Computed values

LDA gives TiAl3 (Cmmm) an average DOS within approximately ±0.2 eV of the Fermi level of 0.521 states/eV per atom and an average band velocity magnitude at E_F of 4.591 10⁵ m/s.
PBE predicts that T2-MgAl2C2 has a m_e* of 0.36 m_0.
PET-OMAD-S (machine-learned potential) gives zinc-blende BSb a V/N of 17.8 Å³/atom.
r2SCAN predicts that Pt3Cu (Pm-3m) (on the lattice of Au3Cu) has an average band velocity magnitude at E_F of 3.662 10⁵ m/s.